DFT results

[transition-state theory on HSE06-D3(BJ)//r²SCAN+rVV10] H-terminated Si₀.₅Ge₀.₅(100)-(2×1) (one H per dimer atom), tetrakis(ethylmethylamido)hafnium adsorbed, slab cell with a surface area of 1.22 nm² (remark: not checked against measurements; crowded by its periodic images; one random arrangement of the alloy): Arrhenius E_des for intact molecular desorption at 250 °C = 0.93 eV, log10 of the rate constant for non-dissociative desorption in s⁻¹ at 150 °C = 8.3, log10 of the rate constant for non-dissociative desorption in s⁻¹ at 250 °C = 10.4, log10 of the rate constant for non-dissociative desorption in s⁻¹ at 350 °C = 11.9, log10 of the rate constant for non-dissociative desorption in s⁻¹ at 450 °C = 12.9
[transition-state theory on ωB97M-V//r²SCAN+rVV10] OH-terminated amorphous HfO₂ (6.7 OH nm⁻²), tris(cyclopentadienyl)lanthanum adsorbed on a full inhibitor layer of aniline (bound by aniline + OH* → C6H6N* + H2O; 4.2 per nm²), slab cell with a surface area of 1.19 nm² (remark: not checked against measurements; one patch of a glass that a learned potential made; with estimated vibrations): Arrhenius E_des for intact molecular desorption at 250 °C = 1.03 eV, log10 of the rate constant for non-dissociative desorption in s⁻¹ at 150 °C = 5.2, log10 of the rate constant for non-dissociative desorption in s⁻¹ at 250 °C = 7.6, log10 of the rate constant for non-dissociative desorption in s⁻¹ at 350 °C = 9.2
[transition-state theory on optB88-vdW//r²SCAN+rVV10] Mo(110) (clean surface), MoCl5 adsorbed on a full inhibitor layer of iodoethane (bound by EtI → C2H5* + I*; 2.6 per nm²), slab cell with a surface area of 1.54 nm² (remark: not checked against measurements; the inhibitors move aside, over an unknown barrier; with estimated vibrations): Arrhenius E_des for intact molecular desorption at 400 °C = 3.84 eV, log10 of the rate constant for non-dissociative desorption in s⁻¹ at 250 °C = -19.0, log10 of the rate constant for non-dissociative desorption in s⁻¹ at 400 °C = -10.7, log10 of the rate constant for non-dissociative desorption in s⁻¹ at 550 °C = -5.5
[transition-state theory on rev-vdW-DF2//r²SCAN+rVV10] W(110) (clean surface), Mo(C6H6)2 adsorbed on a full inhibitor layer of butanethiol (bound by BuSH → C4H9S* + ½ H2; 6.1 per nm²), slab cell with a surface area of 1.48 nm² (remark: not checked against measurements; a structure isn't fully relaxed; with estimated vibrations): Arrhenius E_des for intact molecular desorption at 250 °C = 0.39 eV, log10 of the rate constant for non-dissociative desorption in s⁻¹ at 150 °C = 11.8, log10 of the rate constant for non-dissociative desorption in s⁻¹ at 250 °C = 12.7
[transition-state theory on rev-vdW-DF2//r²SCAN+rVV10] amorphous Si₃N₄ with surface densities of 4.3 NH₂ and 4.3 NH per nm², bis(cyclopentadienyl)dihydridomolybdenum adsorbed on a full inhibitor layer of acetic acid (bound by AcOH + NH2* → C2H3O2* + NH3; 4.3 per nm²), slab cell with a surface area of 1.16 nm² (remark: not checked against measurements; one patch of a glass that a learned potential made; the slab has a lower form; with estimated vibrations): Arrhenius E_des for intact molecular desorption at 250 °C = 0.64 eV, log10 of the rate constant for non-dissociative desorption in s⁻¹ at 150 °C = 9.4, log10 of the rate constant for non-dissociative desorption in s⁻¹ at 250 °C = 10.9, log10 of the rate constant for non-dissociative desorption in s⁻¹ at 350 °C = 11.9
[transition-state theory on optB88-vdW//r²SCAN+rVV10] TiN(111), with a full layer of O in the places of the next N, and H on one O in three, carrying the product of O-H* + Ru(EtCp)(NC4H4) → O-Ru(EtCp)* + pyrrole, H2 adsorbed, 0.93 nm² cell (remark: not checked against measurements; the precursor's own reaction is doubtful): Arrhenius E_des for intact molecular desorption at 250 °C = 0.05 eV, log10 of the rate constant for non-dissociative desorption in s⁻¹ at 150 °C = 12.5, log10 of the rate constant for non-dissociative desorption in s⁻¹ at 250 °C = 12.6, log10 of the rate constant for non-dissociative desorption in s⁻¹ at 350 °C = 12.7, log10 of the rate constant for non-dissociative desorption in s⁻¹ at 450 °C = 12.7
[transition-state theory on rev-vdW-DF2//r²SCAN+rVV10] clean distorted cubic-phase TaN(100), MoOF4 adsorbed, slab cell with a surface area of 1.54 nm² (remark: not checked against measurements; a structure isn't fully relaxed; its electronic state is in doubt; the ideal slab's distortion is peculiar to this cell): Arrhenius E_des for intact molecular desorption at 250 °C = 5.50 eV, log10 of the rate constant for non-dissociative desorption in s⁻¹ at 150 °C = -46.6, log10 of the rate constant for non-dissociative desorption in s⁻¹ at 250 °C = -34.0, log10 of the rate constant for non-dissociative desorption in s⁻¹ at 350 °C = -25.6, log10 of the rate constant for non-dissociative desorption in s⁻¹ at 450 °C = -19.4
[transition-state theory on HSE06-D3(BJ)//r²SCAN+rVV10] methylated amorphous SiO₂ with 2.8 Si-CH₃/nm² and 1.4 OH/nm² (model of SiOCH), bis(N,N'-diisopropylacetamidinato)manganese adsorbed on a full inhibitor layer of (dimethylamino)trimethylsilane (bound by SiMe3(NMe2) + H* → SiC3H9* + C2H7N; 0.7 per nm²), slab cell with a surface area of 1.45 nm² (remark: not checked against measurements; one patch of a glass that a learned potential made; the slab may have a lower form; with estimated vibrations): Arrhenius E_des for intact molecular desorption at 250 °C = 1.00 eV, log10 of the rate constant for non-dissociative desorption in s⁻¹ at 150 °C = 8.0, log10 of the rate constant for non-dissociative desorption in s⁻¹ at 250 °C = 10.3, log10 of the rate constant for non-dissociative desorption in s⁻¹ at 350 °C = 11.8
[transition-state theory on r²SCAN+rVV10] Cu(111) (clean surface), RuO4 adsorbed on a full inhibitor layer of 1-octanethiol (bound by OctSH → C8H17S* + ½ H2; 6.1 per nm²), slab cell with a surface area of 1.48 nm² (remark: not checked against measurements; with estimated vibrations): Arrhenius E_des for intact molecular desorption at 250 °C = 0.61 eV, log10 of the attempt frequency for molecular desorption in s⁻¹ at 250 °C = 15.4, log10 of the rate constant for non-dissociative desorption in s⁻¹ at 150 °C = 8.1, log10 of the rate constant for non-dissociative desorption in s⁻¹ at 250 °C = 9.5, log10 of the rate constant for non-dissociative desorption in s⁻¹ at 350 °C = 10.4
[transition-state theory on r²SCAN+rVV10] OH-terminated amorphous InGaZnO₄ (6.9 OH nm⁻²), MoF6 adsorbed, slab cell with a surface area of 1.16 nm² (remark: not checked against measurements; a lower, reacted state exists; includes a rearrangement of the surface; one patch of a glass that a learned potential made; the slab has a lower form): Arrhenius E_des for intact molecular desorption at 250 °C = 2.25 eV, log10 of the attempt frequency for molecular desorption in s⁻¹ at 250 °C = 17.9, log10 of the rate constant for non-dissociative desorption in s⁻¹ at 150 °C = -8.9, log10 of the rate constant for non-dissociative desorption in s⁻¹ at 250 °C = -3.8, log10 of the rate constant for non-dissociative desorption in s⁻¹ at 350 °C = -0.3, log10 of the rate constant for non-dissociative desorption in s⁻¹ at 450 °C = 2.2
[transition-state theory on r²SCAN+rVV10] hydroxylated monoclinic ZrO₂ (1̄11) surface with a bridging OH density of 4.5 nm⁻², (2,4-dimethylpentadienyl)(ethylcyclopentadienyl)ruthenium adsorbed, slab cell with a surface area of 1.33 nm² (remark: not checked against measurements): Arrhenius E_des for intact molecular desorption at 250 °C = 0.94 eV, log10 of the attempt frequency for molecular desorption in s⁻¹ at 250 °C = 18.1, log10 of the rate constant for non-dissociative desorption in s⁻¹ at 150 °C = 7.0, log10 of the rate constant for non-dissociative desorption in s⁻¹ at 250 °C = 9.1, log10 of the rate constant for non-dissociative desorption in s⁻¹ at 350 °C = 10.5, log10 of the rate constant for non-dissociative desorption in s⁻¹ at 450 °C = 11.6
[transition-state theory on rev-vdW-DF2//r²SCAN+rVV10] pristine (110) surface of NiAl, tetrakis(tert-butoxo)hafnium adsorbed, slab cell with a surface area of 0.92 nm² (remark: not checked against measurements; crowded by its periodic images): Arrhenius E_des for intact molecular desorption at 250 °C = 1.47 eV, log10 of the rate constant for non-dissociative desorption in s⁻¹ at 150 °C = 6.7, log10 of the rate constant for non-dissociative desorption in s⁻¹ at 250 °C = 10.0, log10 of the rate constant for non-dissociative desorption in s⁻¹ at 350 °C = 12.3